DFT results

PBEsol+DMFT run on Fe2Ir in C2/m, (100) surface, 8.3 Å film finished: maximum PM-phase persistent d-shell moment = 2.774 Bohr magnetons, largest instantaneous d-shell moment m_inst = 2.935 Bohr magnetons
PBEsol+DMFT run on jimboite (Mn₃B₂O₆) (remark: not the ground state) finished: maximum PM-phase persistent d-shell moment = 4.872 Bohr magnetons, largest instantaneous d-shell moment m_inst = 4.885 Bohr magnetons
PBEsol+DMFT run on tetragonal iron trigallide in P4₂/mnm, tetragonal, Au_Ga defect (2-fold site), dopant: Au, 8.33% finished: maximum PM-phase persistent d-shell moment = 0.626 Bohr magnetons, largest instantaneous d-shell moment m_inst = 1.774 Bohr magnetons
PBEsol+DMFT run on tetragonal MnIr₇ in I4/mmm, tetragonal, vanadium substitutional on manganese, 1 of 4 replaced finished: maximum PM-phase persistent d-shell moment = 3.281 Bohr magnetons, largest instantaneous d-shell moment m_inst = 3.533 Bohr magnetons
PBEsol+DMFT run on tetragonal MnFe₆Co in I4/mmm, tetragonal, Zn_Fe defect (next to 8 Fe), 1 of 24 replaced finished: maximum PM-phase persistent d-shell moment = 2.285 Bohr magnetons, largest instantaneous d-shell moment m_inst = 2.877 Bohr magnetons
PBEsol+DMFT run on Mg2NiAg in P4/mmm, Zn substituting for Ag, 1 in 8 finished: maximum PM-phase persistent d-shell moment = 0.068 Bohr magnetons, largest instantaneous d-shell moment m_inst = 0.840 Bohr magnetons
PBEsol+DMFT run on Pt3Ni4Al7 in P4/mmm finished: maximum PM-phase persistent d-shell moment = 0.040 Bohr magnetons, largest instantaneous d-shell moment m_inst = 0.924 Bohr magnetons
PBEsol+DMFT run on tetragonal Ni₃Au in I4/mmm, tetragonal, Li_Ni defect (site 1 of 2), dopant: Li, 6.67% finished: maximum PM-phase persistent d-shell moment = 0.374 Bohr magnetons, largest instantaneous d-shell moment m_inst = 1.024 Bohr magnetons